Calculations on an ultrathin sheet of WSTe with PBEsol (remark: doubtful) yield an electron affinity χ of 4.53 eV.

Calculations on tetragonal RhTaO4 (110) in I4_1md, #109 (4.7 Å film) with PBEsol yield an electron affinity χ of 6.25 eV.